According to ωB97M-V//PBE0-D3(BJ), the gas-phase reaction ReCp(CO)2(NMe3) → ReCp(CO)(NMe3) + CO (remark: not checked against measurements) has a bond dissociation enthalpy at 298 K of 263.0 kJ/mol, a ΔrG (298 K, 1 bar) of 211 kJ/mol, a ΔrG (500 K, 1 bar) of 175 kJ/mol and a ΔrG (700 K, 1 bar) of 140 kJ/mol. According to ωB97M(2)//PBE0-D3(BJ), the gas-phase reaction MoEt4 → MoEt3 + Et has a bond dissociation enthalpy at 298 K of 250.2 kJ/mol. At the PBE0-D3(BJ) level, the gas-phase reaction TeH(OMe) → TeH + OMe (remark: not checked against measurements; spin-orbit coupling is treated only roughly) shows a bond dissociation enthalpy at 298 K of 185.4 kJ/mol and a ΔS_rxn at 298 K and 1 bar of 136 J/(mol K). At the ωB97M(2)//PBE0-D3(BJ) level, the gas-phase reaction Ni(CO)3(N2) → Ni(CO)3 + N2 (remark: this method missed its lab check) shows a bond dissociation enthalpy at 298 K of 71.3 kJ/mol. At the ωB97M(2)//PBE0-D3(BJ) level, the gas-phase reaction RhCp(CO)(SMe2) → RhCp(CO) + Me2S (remark: not checked against measurements; a ground state's spin is unsure) shows a bond dissociation enthalpy at 298 K of 188.1 kJ/mol. According to PBE0-D3(BJ), the gas-phase reaction SiMe2(NMe2)2 → SiMe(NMe2)2 + Me has a bond dissociation enthalpy at 298 K of 369.9 kJ/mol and a ΔS_rxn at 298 K and 1 bar of 173 J/(mol K). At the PBE0-D3(BJ) level, the gas-phase reaction InBr → In + Br (remark: not checked against measurements; spin-orbit coupling is treated only roughly) shows a bond dissociation enthalpy at 298 K of 373.0 kJ/mol and a ΔS_rxn at 298 K and 1 bar of 89 J/(mol K). According to ωB97M-V//PBE0-D3(BJ), the gas-phase reaction Si(NMe2)3(OH) → Si(NMe2)2(OH) + NMe2 (remark: not checked against measurements) has a bond dissociation enthalpy at 298 K of 424.5 kJ/mol, a ΔrG (298 K, 1 bar) of 364 kJ/mol, a ΔrG (500 K, 1 bar) of 322 kJ/mol and a ΔrG (700 K, 1 bar) of 282 kJ/mol. At the CCSD(T)//PBE0-D3(BJ) level, the gas-phase reaction Ru(CO)4(NCMe) → Ru(CO)3(NCMe) + CO (NCMe: acetonitrile) shows a bond dissociation enthalpy at 298 K of 102.1 kJ/mol. According to CCSD(T)//PBE0-D3(BJ), the gas-phase reaction Mo(iPrCp)2H2 → Mo(iPrCp)H2 + iPrCp (remark: not checked against measurements; a ground state's spin is unsure) has a bond dissociation enthalpy at 298 K of 524.6 kJ/mol. According to ωB97M(2)//PBE0-D3(BJ), the gas-phase reaction Hf(NMe2)4(OMe2) → Hf(NMe2)4 + Me2O (remark: not checked against measurements) has a bond dissociation enthalpy at 298 K of 45.6 kJ/mol. At the CCSD(T)//PBE0-D3(BJ) level, the gas-phase reaction AuMe(SMe2) → AuMe + Me2S shows a bond dissociation enthalpy at 298 K of 127.9 kJ/mol.